Simulation summary

formula, space group, system, method, total magnetic moment of the cell with one extra O atom relative to the pristine cell [μ_B]
ScHf5N4, C2/m, oxygen at an interstitial site (O_i), r2SCAN, 0.00